Computed values

- zinc-blende GaAs (F-43m), Zn on Ga's site next to a vacancy of As, charge +1, spin 1/2, about Cs symmetry: PBEsol on HSE06 geometries (remark: this charge is never the stable one) net spin magnetization summed over all As sites 0.28 electrons, net spin magnetization summed over all Ga sites 0.67 electrons, net spin magnetization summed over all Zn sites 0.05 electrons